Simulation summary

compound	space group	system	method	remark	result	measured
Cu3KRbCsAsP	No. 160	2 + 2 superlattice	HSE	-	volume 28 Å³/atom	-
silver indium selenide	No. 31	-	r²SCAN	-	formation energy -0.5 eV/atom	AgInSe2 (I-42d): formation enthalpy = -241.8 kJ/mol, or -0.6265 eV/atom
Cs2CaMgSb2	P-4m2	-	r²SCAN	-	electron effective mass 0.22 m_e	-
Ga2NiCo	No. 123	4 + 4 superlattice	WC	-	density of states within about 0.4 eV of the Fermi level 0.540 states/eV per atom	-
CaSrRb2AsP	No. 6	2 + 2 superlattice	r²SCAN	-	electron effective mass 0.27 m_e	-
Ru2ZrSiGe	No. 123	1 + 1 superlattice	AM05	doubtful: the k-mesh, or the interpolation on it, may be too coarse	density of states within about 0.4 eV of the Fermi level 0.487 states/eV per atom	-
Mg4CaBaSb4	No. 67	2 + 2 superlattice	HSE	-	calculated band gap 0.6 eV	-
SnAg2AsS4	No. 1	-	PET-OMAD-S (machine-learned potential)	-	formation energy -0.2 eV/atom	-